Calculated properties

When Ta2FeNi9 (P4/mmm, tetragonal) is calculated with r²SCAN, the states at the Fermi level per eV per atom of its element (Ta 5d) is 0.99, the states at the Fermi level per eV per atom of its element (Fe 3d) is 1.64 and the states at the Fermi level per eV per atom of its element (Ni 3d) is 0.38.
When Ca2Al (Pnma) is calculated with r²SCAN, the theoretical band gap is 0.00 eV.